DFT results

HSE06 gives ScZr2Mg intermetallic (I-4m2, #119) an E_f of 0.10 eV atom⁻¹.

HSE06 predicts that zirconium gallium tin nitride (Zr4GaSnN2) (P-6m2, #187) (remark: doubtful: it includes the strain energy of another functional's geometry) has an E_f of -1.23 eV atom⁻¹.

vdW-DF-C09 gives HgAg2SiS4 (I-42m, #121) an E_f of -0.45 eV atom⁻¹.

PBEsol predicts that Hg4Zn4Se3S5 (P1, #1) has an E_f of -0.48 eV atom⁻¹.

PET-MAD-S 1.6 (machine-learned potential) gives magnesium mercury sulfide (MgHgS2) (Cm, #8) an E_f of -0.92 eV atom⁻¹.

LDA predicts that sodium titanium bismuth oxide (NaTi2BiO6) (R3, #146) (remark: doubtful: it includes the strain energy of another functional's geometry) has an E_f of -2.68 eV atom⁻¹.

r2SCAN+rVV10 predicts that Ni2RhAl (P4/mmm) has an E_f of -0.45 eV atom⁻¹.

rVV10 gives TiMo5Ir2 intermetallic (P-4m2, #115) (remark: doubtful: it includes the strain energy of another functional's geometry) an E_f of -0.20 eV atom⁻¹.

OFR2 predicts that Ta2BeNb3 intermetallic (R-3m, #166) has an E_f of 0.15 eV atom⁻¹.

SevenNet-l3i5 (machine-learned potential) predicts that BaZn4Ge2Si (P4/mmm, #123) has an E_f of -0.22 eV atom⁻¹.

SevenNet-0 (machine-learned potential) gives strontium palladium phosphide (SrPd2P2) (I4/mmm, #139) an E_f of -0.85 eV atom⁻¹.

r2SCAN gives Ag2In2SeSTe2 (C2) an E_f of -0.45 eV atom⁻¹.

vdW-DF-cx predicts that Zr2SnAsTe2 (P-4m2) (remark: doubtful: it includes the strain energy of another functional's geometry) has an E_f of -0.83 eV atom⁻¹.

MACE-MPA-0 (machine-learned potential) predicts that NbCr2C2 (R-3m) has an E_f of -0.20 eV atom⁻¹.

r2SCAN gives Pt2AgZn (P4/mmm) an E_f of -0.34 eV atom⁻¹.

LDA predicts that Ti2AlRh intermetallic (P4/mmm, #123) has an E_f of -0.61 eV atom⁻¹.

LDA predicts that half-Heusler LiCdAs (F-43m, #216) has an E_f of -0.49 eV atom⁻¹.

r2SCAN+rVV10 gives titanium molybdenum tantalum selenide (TiMoTaSe6) (P3m1, #156) an E_f of -0.89 eV atom⁻¹.

r2SCAN predicts that lutetium indium gallium nitride (LuIn2Ga2N5) (Imm2, #44) has an E_f of -0.57 eV atom⁻¹.

LDA predicts that yttrium zirconium boride (YZrB4) (P6/mmm, #191) has an E_f of -0.88 eV atom⁻¹.

PET-OMAD-S (machine-learned potential) predicts that TiNbVW (F-43m) has an E_f of 0.01 eV atom⁻¹.

WC predicts that Ga2CO (I-42d, #122) (remark: doubtful: it includes the strain energy of another functional's geometry) has an E_f of -0.56 eV atom⁻¹.

LDA predicts that NaSe2F2 (C2/m, #12) has an E_f of -1.47 eV atom⁻¹.

r2SCAN gives MgZnCuInS4 (I-4, #82) an E_f of -0.99 eV atom⁻¹.